DFT results

At the HSE06 level, a vacancy of B in h-BN (space group P63/mmc) (at the measured lattice, charge 0, spin 1/2, about C2v symmetry, nucleus: B with 3 N at 1.40 to 1.45 Å, 1.4 Å from the atom with the most spin, mean of 2 alike) (remark: may be spin-contaminated; in a test radical the isotropic part was over 25% off the all-electron value) shows an isotropic ¹¹B hyperfine coupling constant of -9.59 MHz and an axial part b of the boron-11 hyperfine tensor (where A∥ = a + 2b) of 7.19 MHz.